First-principles data

compound  system  functional  remark  infrared intensity (per cell, field normal to the surface) [km/mol]
OH-terminated α-cristobalite SiO₂(101) with 4.9 single Si-OH groups per nm²  band of the Si-O stretch of OH bonded to Si (mixed with the motion of the slab's own bonds; bend of OH bonded to Si; the higher in wavenumber of 2 such; 2 modes per cell) at the reacting site before the step O-MoCl4* + SiH4 → O-MoHCl3* + SiH3Cl (earlier: MoCl5 binds at O-H and loses Cl as HCl), in-plane cell area of 1.6 nm²  rev-vdW-DF2  not checked against measurements  12